{"formula": "LaYGa₂Al₂(11-20) slab", "sg": "P-3m1", "case": "8.6 Å film", "xc": "r2SCAN", "work function [eV]": 3.98}
{"formula": "Cd₅HgTe₆", "sg": "P1", "case": "bismuth replacing cadmium (site 4 of 5), 1 in 10", "xc": "HSE06", "computed E_gap (HOMO-LUMO) [eV]": 0.000}
{"formula": "wolframite-type GaTaO₄", "sg": "P2/c", "xc": "PBEsol", "remark": "without LO-TO splitting", "maximum zone-center phonon frequency (no LO-TO splitting) [1/cm]": 821}
{"formula": "Ga5As3Sb2", "sg": "Cm", "case": "Ge substituting for Sb, 1 in 6", "xc": "PBEsol", "remark": "doubtful", "substitution energy [eV]": 0.34}
{"formula": "Ni₆Ga₈Al(0001) slab", "sg": "R-3", "case": "9.7 Å film", "xc": "HISS", "work function [eV]": 4.42}
{"formula": "Ge4Sn", "sg": "C2/m", "xc": "PBEsol", "E_form [eV per atom]": 0.03}
{"formula": "In2Po5", "case": "sheet", "xc": "r2SCAN", "a-axis lattice constant [angstrom]": 4.478, "b-axis lattice constant [angstrom]": 17.31, "thickness t measured between outermost atomic centres [angstrom]": 4.323}
{"formula": "InGa₂Sb₃", "sg": "C2", "case": "mercury replacing indium, 1 in 6", "xc": "PBEsol", "a-axis lattice constant [angstrom]": 7.852, "b-axis lattice constant [angstrom]": 9.392, "unit-cell parameter c [angstrom]": 7.829, "mean dopant–neighbour distance over the 10 closest atoms [angstrom]": 3.260, "change in cell volume per atom [%]": -0.266}
{"formula": "AgCuIn₂Te₄(100) slab", "sg": "I-42m", "case": "6.3 Å film", "xc": "LDA", "electron affinity [eV]": 4.46}
{"formula": "rock-salt BaPo(110) slab", "case": "7.5 Å film", "xc": "PBEsol", "electron affinity [eV]": 2.82}
{"formula": "Pd₆Ag₂B", "sg": "Fm-3m", "case": "neutral missing silver atom, 36-atom cell, from the pure elements", "xc": "LAK", "remark": "doubtful: it includes the strain energy of another functional's geometry", "energy of formation [eV]": 0.88}
{"formula": "Sr₂TeI₂", "sg": "P-3m1", "case": "antimony replacing tellurium, 1 in 7", "xc": "HSE06+D3(BJ)", "remark": "doubtful: it includes the strain energy of another functional's geometry", "substitution energy [eV]": 2.92}
{"formula": "CaAs₂(010) slab", "sg": "Pnma", "case": "5.7 Å film", "xc": "LDA", "remark": "doubtful", "work function [eV]": 4.24}
{"formula": "Ti₃Mo₃Al₂", "sg": "R32", "case": "neutral titanium-on-aluminum antisite defect, 32-atom cell", "xc": "HSE06", "density of states within about 0.4 eV of the Fermi energy [states/eV per atom]": 0.744}
{"formula": "Ti2CF2", "sg": "P-3m1", "xc": "HSE06+D3(BJ)", "density of states within about 0.2 eV of the Fermi energy [states/eV per atom]": 0.292}
{"formula": "MgZnAl₄O₈", "sg": "R3m", "case": "nitrogen replacing oxygen (next to 2 Al, 1 Mg and 1 Zn), 1 in 16", "xc": "PBEsol", "M_tot per cell [μ_B]": 1, "highest spin magnetic moment among all atomic sites [μ_B]": 0.428}
{"formula": "HfNb₂Si₂C₅", "sg": "Cm", "case": "iron replacing niobium (site 2 of 2), 1 in 6", "xc": "HSE06", "density of states within about 0.4 eV of the Fermi energy [states/eV per atom]": 0.196, "spin polarization near the Fermi level [%]": -17.79, "M_tot per cell [μ_B]": 4.574, "highest spin magnetic moment among all atomic sites [μ_B]": 3.415}
{"formula": "MnGaGe", "sg": "P4/nmm", "experiment": "a = 3.963, c = 5.895 Å (Cu2Sb type)", "xc": "r2SCAN", "a-axis lattice constant [angstrom]": 4.032, "unit-cell parameter c [angstrom]": 5.883}
{"formula": "Ag₅Al₄", "sg": "I4/mmm", "xc": "SG4", "density of states within about 0.4 eV of the Fermi energy [states/eV per atom]": 0.344}
{"formula": "TiVC(110) slab", "sg": "I-42d", "case": "7.3 Å film", "xc": "PBEsol", "density of states within about 0.2 eV of the Fermi energy [states/eV per atom]": 0.882, "spin polarization near the Fermi level [%]": 15.04, "highest spin magnetic moment among all atomic sites [μ_B]": 0.938}
{"formula": "Ba₆Hf₃ZrO₁₄", "sg": "Amm2", "xc": "r2SCANh", "remark": "doubtful: it includes the strain energy of another functional's geometry", "alloy formation enthalpy from the I4/mmm parent compounds Ba₃Hf₂O₇ and Ba₃Zr₂O₇ [meV atom⁻¹]": 0.171}
{"formula": "LiIrSn₄", "sg": "Fmmm", "case": "gold replacing lithium, 1 in 4", "xc": "HSE06", "remark": "doubtful: it includes the strain energy of another functional's geometry", "substitution energy [eV]": 1.30}
{"formula": "Mg₄Zn₃", "sg": "R-3", "case": "neutral missing zinc atom, 28-atom cell", "xc": "PBEsol", "density of states within about 0.4 eV of the Fermi energy [states/eV per atom]": 0.311}
{"formula": "BaAu₃Tl₃", "sg": "Pmmn", "xc": "HISS", "average volume per atom [Å³ per atom]": 26.0}
{"formula": "Ga6P5As", "sg": "P31m", "case": "(10-10) surface, 5.8 Å film", "xc": "HSE06", "computed energy band gap [eV]": 1.73}
{"formula": "TaSiP", "case": "thin film exposing the (100) face, about 8 Å thick (on the ordered crystal's own axes), with V for the outermost Ta", "xc": "PBEsol", "computed energy band gap [eV]": 0.00}
{"formula": "Ga7NAs6", "sg": "I-4m2", "case": "In substituting for Ga (site 2 of 4), 1 in 14", "xc": "HSE06", "remark": "doubtful: it includes the strain energy of another functional's geometry", "substitution energy [eV]": 0.52}
{"formula": "Ca₂SnTe₃", "sg": "P-3m1", "xc": "HISS", "me* [m_0]": 0.24}
{"formula": "MnFe2Co4Pd2", "sg": "P3m1", "xc": "PBEsol", "a-axis lattice constant [angstrom]": 2.552, "unit-cell parameter c [angstrom]": 18.55}
{"formula": "Hf₄Ti₂PdSb", "sg": "Pm", "xc": "r2SCAN", "B0 [GPa]": 126}
{"formula": "CaIr₂RhAl₄(10-10) slab", "sg": "R-3m", "case": "4.9 Å film", "xc": "LDA", "density of states within about 0.2 eV of the Fermi energy [states/eV per atom]": 0.523}
{"formula": "MgHgSe₂", "sg": "Pmn2₁", "case": "chlorine replacing selenium (next to 1 Hg and 3 Mg), 1 in 16", "xc": "HSE06", "remark": "doubtful: it includes the strain energy of another functional's geometry", "substitution energy [eV]": 0.29}